First-principles data

Compound, System, Functional, Remark, Result
Na₂Si₂O₅ with an amorphous structure, "reaction Si-O + HF → Si-F + H-O of one molecule with one Si-O bond, arithmetic mean across 3 typical bonds", r²SCAN on r²SCAN+rVV10 geometries, the same calculation in r2SCAN+rVV10 missed its lab check on reaction energies; a learned potential made the glass; the search is unsure in glasses with a metal, product-state energy with the free molecule plus empty glass as the zero of energy (negative = more stable) -0.01 eV
reaction AlCpI* → AlI* + (Cp)* on Al-terminated Ni2Al3(10-11), -, r²SCAN+rVV10//rev-vdW-DF2, this method puts whole depositions too far uphill, energy of reaction with all species adsorbed separately -0.53 eV
"fluorinated bixbyite In₂O₃(111), with 10.1 F per nm²", "etch step *InF3 + *O + HF(g) + H2O(g) → *InF3-F + *O-H + H2O(g) (HF splitting its H-F bond over InF3 and O, with H2O as the proton's relay), at a site with one In that starts bonded to O at 2.09, O at 2.17, O at 2.29, F at 2.11, F at 2.16 and F at 2.24 Å, 1.78 nm² cell", rev-vdW-DF2//r²SCAN+rVV10, "not checked against measurements; a surface atom is also pulled from its site; the surface has many forms, and lower ones may exist", reaction energy from separated reactants to separated products -0.14 eV; energy change on forming the adsorbed products from the separated reactants -1.05 eV; desorption energy of the gas-phase product 0.90 eV
amorphous Si₃N₄ with NH₂ and NH surface densities of 4.3 and 4.3 nm⁻², "etch step (*N)3Si(NH2) + HF(g) + NH3(g) → (*N)3SiF + NH3(g) + NH3(g) (HF replacing NH2, with NH3 as the proton's relay), at the Si atom initially coordinated to four N atoms at 1.73, 1.73, 1.79 and 1.79 Å, breaking the 1.73 Å bond, 1.16 nm² supercell", r²SCAN+rVV10, "not checked against measurements; its edge-sharing tetrahedra may be unusually reactive; one patch of a glass that a learned potential made; one site of one small amorphous model; the surface is metastable, as it has a lower form", reaction energy from separated reactants to separated products -1.07 eV; energy change on forming the adsorbed products from the separated reactants -1.75 eV; ΔE_des for removal of both gas-phase products 0.68 eV
cleavage of CHCHCHCHC* into CHCCHCHC* and H* on Al/Cu-terminated η2-CuAl(001) (setting with b shortest and a longest), -, rev-vdW-DF2, not checked against measurements, energy of reaction with all species adsorbed separately 0.35 eV
"acac release from surface-bound AlH(acac) on Al-terminated NiAl(100), with both fragments remaining adsorbed", acac: acetylacetonate, r²SCAN+rVV10//rev-vdW-DF2, this method puts whole depositions too far uphill, energy of reaction with all species adsorbed separately -0.02 eV
reaction MoH2Cp2* + H* → MoH2(Cp)* + CpH* on Mo(111), -, r²SCAN+rVV10//rev-vdW-DF2, "this method puts whole depositions too far uphill; an adsorbate's ring lies on the surface, and has nearly left its metal", energy of reaction with all species adsorbed separately 0.19 eV
reaction MoF₅* + Si* → MoF₄* + SiF* on Si-terminated Mo₅Si₃(110), -, r²SCAN+rVV10//rev-vdW-DF2, this method puts whole depositions too far uphill, energy of reaction with all species adsorbed separately -0.56 eV
O₂* → 2 O* on MeCp-precovered Rh(211) (1.7 MeCp nm⁻²), cell cross-section 1.78 nm^2, rev-vdW-DF2, not checked against measurements; the layer rearranges into a lower form than its reference; it may split as it lands; the layer has a lower arrangement that the search missed, energy of reaction with all species adsorbed separately -2.33 eV
elementary step N₂O* → NO* + N* on CO-covered Ru(0001) with 9.8 preadsorbed CO per nm², cell cross-section 1.02 nm^2, RPBE//rev-vdW-DF2, not checked against measurements, energy of reaction with all species adsorbed separately -1.19 eV
splitting of surface-bound SiBr₄ into surface-bound SiBr₃ and one bromine adatom on the molybdenum/silicon-terminated (110) face of tetragonal MoSi₂, -, rev-vdW-DF2, not checked against measurements, energy of reaction with all species adsorbed separately -0.60 eV
"Si(100)-(2×1) slab fully Cl-capped at the dimers, one Cl per dimer atom", "etch step (*O)2(*SiCl)SiCl + Cl(g) → (*O)2SiCl2 + *SiCl• (Cl• breaking the Si-Si dimer bond; O inserted in two of its back bonds), 1.18 nm^2 surface supercell", rev-vdW-DF2//r²SCAN+rVV10, not checked against measurements; its electronic state is in doubt; without the halogen atom's spin-orbit coupling, reaction energy from the separated reactants to the product -2.03 eV
the reaction PF2* → PF* + F* on Pt(111), -, rev-vdW-DF2, not checked against measurements, energy of reaction with all species adsorbed separately 0.95 eV
(101) surface of α-cristobalite SiO₂ with 4.9 Q³ silanols per nm², "reaction Ga-O-H* + SiH(NMe2)3 → Ga-O-SiH(NMe2)2* + HNMe2 (next cycle's ligand exchange; following O-H* + GaMe3 → O-GaMe2* + CH4 and then O-GaMe2* + H2O → O-GaMe(OH)* + CH4 and then O-GaMe(OH)* + H2O → O-Ga(OH)2* + CH4; the grafted Ga is bonded to one O and one OH of the surface), slab area 1.63 nm² per cell", HSE06-D3(BJ)//r²SCAN+rVV10 with a ωB97M-V cluster correction, not checked against measurements; the starting surface has a lower form, reaction energy from separated reactants to separated products -1.33 eV
WO(C₆H₆)* dissociation into WO* and C₆H₆* on W(110), -, RPBE//rev-vdW-DF2, "this method puts whole depositions too far uphill; an adsorbate's ring lies on the surface, and has nearly left its metal", energy of reaction with all species adsorbed separately 0.39 eV
bare β-Ga2O3(010), "reaction H2 → H* + H* (dissociative adsorption), 1.37 nm² cell", rev-vdW-DF2//r²SCAN+rVV10, not checked against measurements; a product with both H on O may be much lower, reaction energy relative to the separated reactants -0.91 eV
reaction Al(C2H5)2(hfac)* → Al(C2H5)2* + hfac* on Al/Cu-terminated θ-CuAl2(101), hfac: hexafluoroacetylacetonate, rev-vdW-DF2, this method puts whole depositions too far uphill; the surface itself rearranges, energy of reaction with all species adsorbed separately 0.64 eV
the reaction CH3C(O)O* → CH2C(O)O* + H* on Ir(100), -, rev-vdW-DF2, not checked against measurements, energy of reaction with all species adsorbed separately -0.09 eV
clean (110) surface of GaP, "etch step (*P)2(*PH)GaCl → the surface without it + GaCl(g) (GaCl leaving; once the site has reacted with 1 HCl), 1.25 nm^2 surface supercell", rev-vdW-DF2//r²SCAN+rVV10, not checked against measurements; it's only for a move to another site, ΔE_rxn (to adsorbed products) 1.55 eV
As₂Se₃ with an amorphous structure, "reaction Se-Se + H2 → Se-H + H-Se of one molecule with one Se-Se bond, one 2.37 Å Se–Se bond picked for a low transition state, attacked Se bonded to 1 Se and 1 As, leaving Se bonded to 1 Se and 1 As at 86° to the bond", r²SCAN+rVV10, this method missed its lab check on reaction energies; a learned potential made the glass, product-state energy with the free molecule plus empty glass as the zero of energy (negative = more stable) 0.06 eV
C₂H₂* → CHC* + H* on Al-precovered Al/Rh-terminated RhAl(110) (15.8 Al/nm²), cell cross-section 1.01 nm^2, rev-vdW-DF2, not checked against measurements; the surface itself rearranges; an adsorbed state may be short-lived, energy of reaction with all species adsorbed separately 0.78 eV
the reaction SiClN(CH3)2* → N(CH3)2* + SiCl* on Si/Ti-terminated Ti5Si3(0001), -, optB88-vdW//rev-vdW-DF2, not checked against measurements; the program warned about an electronic state, energy of reaction with all species adsorbed separately 0.32 eV
"dissociation of adsorbed Si₃H₈ into adsorbed SiH₃SiH₂SiH₂ and H on the Br-covered, Si-terminated Mo₃Si(110) surface (7.4 Br nm⁻²)", cell cross-section 1.35 nm^2, optB88-vdW//rev-vdW-DF2, not checked against measurements; it may split as it lands, energy of reaction with all species adsorbed separately 0.43 eV
uncovered Al(111) surface, "reaction Me* → CH2* + H* (ligand's decomposition on a metal; following CH4 → Me* + H), periodic surface cell, 1.10 nm²", r²SCAN+rVV10, not checked against measurements, "net energy change on reaction, ΔE 0.87 eV"
clean (100) surface of MgO, "ligand transfer O* + PF5 → O-PF4* + F*, which hands F to a top Mg atom (originally bonded to 5 O), 1.41 nm^2 surface supercell", RPBE//r²SCAN+rVV10, not checked against measurements; includes a rearrangement of the surface, reaction energy from the separated reactants to the product 0.13 eV
reaction AlH2(MeCp)* → AlH(MeCp)* + H* on Al-terminated D023-ZrAl3(110), -, RPBE//rev-vdW-DF2, this method puts whole depositions too far uphill, energy of reaction with all species adsorbed separately 0.18 eV
amorphous WO3, "reaction W-O + HBr → W-Br + H-O of one molecule with one W-O bond, at one 1.69 Å bond picked as typical, with the attacked W bonded to 5 O, and the leaving O to 1 W", rev-vdW-DF2 on r²SCAN+rVV10 geometries, "the same calculation in r2SCAN+rVV10 missed its lab check on reaction energies; a learned potential made the glass; its cells are open ones, with large voids; the search is unsure in glasses with a metal; the attacked bond doesn't fully break", product-state energy with the free molecule plus empty glass as the zero of energy (negative = more stable) -0.17 eV
"transfer of one hydrogen atom from AlH(CH₃)₂* to the surface, leaving Al(CH₃)₂*, on IrAl(110) (Al/Ir-terminated, 2.9 preadsorbed PF₃/nm²)", cell cross-section 1.02 nm^2, RPBE//rev-vdW-DF2, this method puts whole depositions too far uphill; a bond is so stretched that an adsorbate may be little more than its pieces, energy of reaction with all species adsorbed separately -0.22 eV
reaction Ni(CH3NC(CH3)NCH2)* → Ni* + CH3NC(CH3)NCH2* on Ni/Si-terminated NiSi(010) (axes b < a < c), -, rev-vdW-DF2, this method puts whole depositions too far uphill, energy of reaction with all species adsorbed separately -0.06 eV
hydrogenated a-SiC containing 42 atom % H (Si₄₀C₄₄H₆₀ supercell), "reaction Si-H + H2S → Si-SH + H2 of one molecule with one Si-H bond, local environment of one 1.49 Å bond selected for low product-state energy: target Si linked to 1 H and 3 C, outgoing H to 1 Si", rev-vdW-DF2 on r²SCAN+rVV10 geometries, the same calculation in r2SCAN+rVV10 missed its lab check on reaction energies; the glass is a bond-switching model, overall reaction energy from the separated molecule and glass to the reacted glass and gaseous by-product (negative if exothermic) -0.75 eV
organosilicate glass (SiCOH) with CH3/Si = 1/3 (Si₃₀C₁₀O₅₅H₃₀ model), "reaction Si-O + H2S → Si-SH + H-O of one molecule with one Si-O bond, at a typical Si–O–Si linkage of 145°, breaking bond 1.6 Å, target Si bonded to 4 O, leaving O to 2 Si", r²SCAN+rVV10, this method missed its lab check on reaction energies; the glass is a bond-switching model, product-state energy with the free molecule plus empty glass as the zero of energy (negative = more stable) 1.23 eV
adsorbate-free amorphous Al₂O₃, "ligand transfer O* + TiF4 → O-TiF3* + F*, which hands F to a top Al atom (originally bonded to 3 O), 1.11 nm^2 surface supercell", ωB97M-V//r²SCAN+rVV10, not checked against measurements; includes a rearrangement of the surface; one patch of a glass that a learned potential made, reaction energy from the separated reactants to the product -2.72 eV